{"compound": "tetragonal MgHfBi", "space_group": "P4/nmm, tetragonal", "method": "PET-OMat-S (machine-learned potential)", "E_form [eV/atom]": -0.20}
{"compound": "Ti3ZnN2", "space_group": "P63/mmc", "method": "PBEsol", "minimum optical phonon frequency ω_min at the Γ point (imaginary modes negative) [cm⁻¹]": 65.88, "300 K lattice-scattering resistivity in the basal plane [micro-ohm cm]": 40.52, "300 K lattice-scattering resistivity along c [micro-ohm cm]": 45.40, "electron-phonon coupling parameter": 0.358, "average distance an electron travels between collisions at room temperature [nm]": 6.724}
{"compound": "Pd2Cd5Ag", "space_group": "Cmmm", "method": "PET-OMat-S (machine-learned potential)", "remark": "doubtful: it relaxed to a cell whose proportions differ from the given one's by over 8%", "K0 [GPa]": 80}
{"compound": "trigonal Zn₃ZrTi₂N₆", "space_group": "P31m, trigonal", "method": "r2SCAN", "cell volume per atom [Å3/atom]": 11.2}